First-principles data

| crystal | symmetry | case | functional | result |
|---|---|---|---|---|
| 3R-WS2 | R3m | - | LDA | electron effective mass 0.49 m_e |
| ordered Cd0.8Hg0.2Te | I-4 | (100) face, 5.1 Å thick | PBE0@PBE | electron affinity 3.1 eV |
| trigonal BaSi2 | P-3m1 | (11-20) surface, 10.1 Å film | LDA | density of states within about 0.2 eV of the Fermi level 0.301 states/eV per atom |
| Nb3Ta3AsP5 | Cm | - | MACE-MPA-0 (machine-learned potential) | volume 16 Å³/atom |